Calculated properties

Formula  Symmetry  Case  observed  Method  Result
MgIn2Se4  R-3m  -  -  r2SCAN+rVV10  volume 27.1 Å³/atom
CuGa2AsSe2  I-4m2  -  -  r²SCAN  percent change of axes for 1 percent of volume (a) 0.34; percent change of axes for 1 percent of volume (c) 0.33
BiCrGeO6  P42nm  -  -  r2SCAN+U  mean phonon frequency (Bi) 162 cm-1; mean phonon frequency (Cr) 315 cm-1; mean phonon frequency (Ge) 263 cm-1; mean phonon frequency (O) 466 cm-1
Al1 As8 Ga7  #216  -  -  r²SCAN  mean longitudinal polar phonon 36 meV
Cd4ZnTe5  R3m  holes  -  HSE06 + spin-orbit coupling  Seebeck coefficient at 300 K (doping 1e+18 per cm³) 418 μV/K; Seebeck coefficient at 300 K (doping 1e+19 per cm³) 236 μV/K; Seebeck coefficient at 300 K (doping 1e+20 per cm³) 98 μV/K; Seebeck coefficient at 300 K (doping 1e+21 per cm³) 30 μV/K
beta-Li3PO4  Pmn21  at 600 K  -  r²SCAN  lattice thermal conductivity within one 100 nm grain (a) 5.7 W/(m K); lattice thermal conductivity within one 100 nm grain (b) 4.5 W/(m K); lattice thermal conductivity within one 100 nm grain (c) 6.9 W/(m K)
C12H8MnN10  P-1  -  -  r2SCAN+rVV10  vibrational free energy (50 K) 178 meV/atom; vibrational free energy (100 K) 176 meV/atom; vibrational free energy (200 K) 167 meV/atom; vibrational free energy (298 K) 155 meV/atom; vibrational free energy (600 K) 93 meV/atom; vibrational free energy (1000 K) -28 meV/atom
Gd1 O7 Sb1 Sc1 Y1  #74  -  -  r²SCAN  mean phonon frequency (Gd) 119 cm-1; mean phonon frequency (Y) 164 cm-1; mean phonon frequency (Sc) 288 cm-1; mean phonon frequency (Sb) 251 cm-1; mean phonon frequency (O) 433 cm-1
Gd7O12  R-3  -  -  r²SCAN  mean phonon frequency 262 cm-1; Debye temperature of the mean phonon frequency 503 K; widest phonon gap 38 cm-1; zero point energy 48.8 meV/atom; isochoric specific heat at 298 K 0.314 J/(g K)
Ga1 Na1 O2  #33  hole-type charge carriers  -  HSE06 + spin-orbit coupling  Seebeck coefficient at 300 K (doping 1e+18 per cm³) 655 μV/K; Seebeck coefficient at 300 K (doping 1e+19 per cm³) 458 μV/K; Seebeck coefficient at 300 K (doping 1e+20 per cm³) 270 μV/K; Seebeck coefficient at 300 K (doping 1e+21 per cm³) 129 μV/K
Nd1 S2  #14  at 300 K  -  r²SCAN  median free path (heat carriers) 21 nm; median speed (heat carriers) 2.5 km/s; median lifetime (heat carriers) 8.2 ps
Cu1 Pt7  #225  -  -  r²SCAN  plasma energy 7.3 eV; root mean square Fermi speed 0.50 ×10⁶ m/s; states of both spins at Fermi level 1.24 per eV per atom; electron phonon coupling lambda 0.46; transport electron phonon coupling 0.46; phonon energy below which half of the transport coupling lies 12 meV
K2 S5 Sn2  #15  -  density = 3.33 g/cm³ (monoclinic, calculated from the measured cell, X-ray)  r2SCAN+rVV10  energy above hull 0.0 meV/atom; cohesive energy 3.62 eV/atom; density 3.36 g/cm³; formation energy with spin-orbit coupling -0.930 eV/atom
Cu1 In1 Se4 Si1  #82  at 300 K  -  r2SCAN+rVV10  frequency below which heat is carried (50%) 31 cm-1; frequency below which heat is carried (90%) 54 cm-1
Pb2Ti4O9F2  C2/m  -  -  r²SCAN  mean phonon frequency (Pb) 68 cm-1; mean phonon frequency (Ti) 313 cm-1; mean phonon frequency (O) 414 cm-1; mean phonon frequency (F) 237 cm-1
Bi2 I1 Lu1 O4  #123  -  -  r²SCAN  computed least direct gap with spin-orbit coupling 1.61 eV